First-principles data

Crystal, Space group, System, Functional, Remark, Surface energy σ [J/m2]
Rh4InSn6(001) surface, "I-42m, no. 121", slab thickness = 9.7 Å, HISS, doubtful: it includes the strain energy of another functional's geometry, 1.11